Computed values

crystal & symmetry & case & method & result \\
\hline
GeH3Cl & #36 & - & BSE on r²SCAN & BSE core-exciton binding energy of the first Cl K-edge peak 3.2 eV \\
In2(CN2)3 & #167 & - & r²SCAN, of the electrons alone, at long wavelengths & optical refractive index 1.953; optical birefringence 0.583 \\
NiSi4 & #156 & spin-restricted & DFT-r2SCAN & atomic volume 16.4 Å³ per atom \\
ferruccite (NaBF4) & Cmcm & - & DFT-HSE06 & calculated E_gap 10.25 eV \\
LiBa2NpO6 & #87 & - & DFT-r2SCAN & atomic volume 14.7 Å³ per atom \\
PrPdSb & #186 & - & DFT-r2SCAN & formation energy -1.20 eV atom⁻¹ \\
LiYRh4 & #216 & - & linear response in r²SCAN & EPC constant λ calculated with r2SCAN 1.77 \\
La3InAl2H18 & P-3 & temperature: 300, bands: hse06, carriers: holes, doping: 19 & r²SCAN's bands fitted to HSE06's (with spin-orbit coupling) & input bandgap (HSE06+SOC) 3.13 eV \\
Cs2Li2TiO4 & #2 & - & DFT-HSE06 & total (electronic + ionic) dielectric constant 10.5 \\
half-Heusler MgPtSb & - & wavelength: 633, thickness: 10 & PBEsol, from the optical spectrum & ωp,intra 6.11 eV \\
BaCuSb & #194 & - & DFT-r2SCAN & mass per unit volume 6.11 g/cm³; E_compound − E_competing phases -19 meV atom⁻¹; atomisation energy per atom 3.67 eV atom⁻¹; D(EF) 0.05 per eV per atom \\
NaUTeO6 & C2/m & - & DFT-r2SCAN & formation energy -2.16 eV atom⁻¹ \\
ThPd2Si2 & #139 & - & DFT-r2SCAN & flat-surface absorptance averaged over the solar spectrum 46 %; plasmonic figure of merit −ε′/ε″ at 633 nm 0.00; spectral reflectance at 633 nm 49 %; T_vis (daylight, 10 nm thick film) 27 % \\
Cs4CdC16 & P-3m1 & wavelength: 633, thickness: 10 & DFT-PBEsol & CIE a* 39; CIE b* 15; chroma √(a*² + b*²) 42; flat-surface absorptance averaged over the solar spectrum 56 %; T_vis (daylight, 10 nm thick film) 90 %; hyperbolic bandwidth 0.00 eV \\
NaIrS2 & #227 & - & r²SCAN+rVV10 & total (electronic + ionic) dielectric constant 11.2 \\
glaserite-type Tl2MoO4 & #164 & - & DFT-r2SCAN & electron effective mass 2.15 m₀ \\